formula  symmetry  method  result
LaAuSnS  R-3m  r²SCAN+rVV10  principal component of the electric field gradient at the gold site 5.74 ×10²¹ V/m²; EFG asymmetry (Au) 0.00
YPt2Zn5  Immm  r²SCAN  principal component of the electric field gradient at the platinum site -14.6 ×10²¹ V/m²; EFG asymmetry (Pt) 0.90
WFeRhIr  I-4m2  r²SCAN  principal component of the electric field gradient at the iridium site 1.01 ×10²¹ V/m²; EFG asymmetry (Ir) 0.00; magnitude of C$_{Q}$(Ir) 20.0 MHz; maximum iridium nuclear quadrupole resonance (NQR) frequency 9.98 MHz
Y$_{2}$AuGa$_{3}$  Fmmm, no. 69  r²SCAN  principal component of the electric field gradient at the gold site 35.4 ×10²¹ V/m²; EFG asymmetry (Au) 0.04; magnitude of C$_{Q}$(Au) 469 MHz; maximum gold nuclear quadrupole resonance (NQR) frequency 234 MHz
Y$_{4}$NiBi  P2$_{1}$/m, no. 11  r²SCAN  principal component of the electric field gradient at the nickel site 7.31 ×10²¹ V/m²; EFG asymmetry (Ni) 0.82; magnitude of C$_{Q}$(Ni) 28.6 MHz; maximum nickel nuclear quadrupole resonance (NQR) frequency 15.8 MHz; principal component of the electric field gradient at the bismuth site -21.6 ×10²¹ V/m²; EFG asymmetry (Bi) 0.24
BaCa4Zn  P4/mmm  r²SCAN  principal component of the electric field gradient at the barium site -8.31 ×10²¹ V/m²; magnitude of C$_{Q}$(Ba) 47.4 MHz; maximum barium nuclear quadrupole resonance (NQR) frequency 23.7 MHz; principal component of the electric field gradient at the zinc site 0.10 ×10²¹ V/m²; magnitude of C$_{Q}$(Zn) 0.291 MHz; maximum zinc nuclear quadrupole resonance (NQR) frequency 0.087 MHz
AgAuIn2Se4  I-42m  r²SCAN+rVV10  principal component of the electric field gradient at the gold site -6.14 ×10²¹ V/m²; EFG asymmetry (Au) 0.00; magnitude of C$_{Q}$(Au) 81.2 MHz; maximum gold nuclear quadrupole resonance (NQR) frequency 40.6 MHz
LaNiIrGa$_{2}$  P4/nmm, no. 129  r²SCAN  principal component of the electric field gradient at the iridium site 27.9 ×10²¹ V/m²; EFG asymmetry (Ir) 0.00; magnitude of C$_{Q}$(Ir) 551 MHz; maximum iridium nuclear quadrupole resonance (NQR) frequency 275 MHz
La$_{2}$Rh$_{2}$Au  P4/mbm, no. 127  r²SCAN  principal component of the electric field gradient at the gold site 33.8 ×10²¹ V/m²; EFG asymmetry (Au) 0.00; magnitude of C$_{Q}$(Au) 447 MHz; maximum gold nuclear quadrupole resonance (NQR) frequency 224 MHz
Pd3PtAl3Ge  R3  r²SCAN  principal component of the electric field gradient at the platinum site 1.76 ×10²¹ V/m²; EFG asymmetry (Pt) 0.00
Mn3Pt  Pmmn  r²SCAN  principal component of the electric field gradient at the platinum site 5.74 ×10²¹ V/m²; EFG asymmetry (Pt) 0.83
Rb$_{2}$BaHg$_{2}$Se$_{4}$  C2/m, no. 12  r²SCAN+rVV10  principal component of the electric field gradient at the mercury site -18.3 ×10²¹ V/m²; EFG asymmetry (Hg) 0.95; magnitude of C$_{Q}$(Hg) 171 MHz; maximum mercury nuclear quadrupole resonance (NQR) frequency 97.8 MHz
Hf$_{2}$AuZn$_{6}$  P-3m1, no. 164  r²SCAN  principal component of the electric field gradient at the gold site 7.28 ×10²¹ V/m²; EFG asymmetry (Au) 0.00
Ti$_{2}$RuPt  P4/mmm, no. 123  r²SCAN  principal component of the electric field gradient at the platinum site -11.1 ×10²¹ V/m²; EFG asymmetry (Pt) 0.00
Mg$_{2}$Hg$_{2}$RuO$_{6}$  C2/m, no. 12  r²SCAN  principal component of the electric field gradient at the mercury site -68.9 ×10²¹ V/m²; EFG asymmetry (Hg) 0.09
La3Pt2Ge4  C2/m  r²SCAN  principal component of the electric field gradient at the platinum site 15.1 ×10²¹ V/m²; EFG asymmetry (Pt) 0.75